Computed values

Within RPBE//rev-vdW-DF2, MoOI on tetragonal MoSi2(112) with Si termination (remark: the same calculation in rev-vdW-DF2 missed its lab check) is found to have an adsorption energy E_ads (negative = bound) of -4.68 eV and a formation energy relative to Mo(s), HI(g), H2O(g) and H2(g) of -1.97 eV.

dissociation of adsorbed (CH3)3CN into CH3C(CH2)(CH3)N* and H* on Si-terminated t-WSi2(112) (tetragonal) was studied in harmonic transition-state theory on r2SCAN+rVV10//rev-vdW-DF2 (remark: the same calculation in rev-vdW-DF2 missed its lab check on barriers), where its decadic logarithm of the forward rate coefficient in s⁻¹ at 200 °C equals -1.8, its decadic logarithm of the forward rate coefficient in s⁻¹ at 300 °C equals 0.8, its decadic logarithm of the forward rate coefficient in s⁻¹ at 400 °C equals 2.7 and its log10 of the site-normalized backward rate constant in s⁻¹ at unit coverages, 300 °C equals -5.3.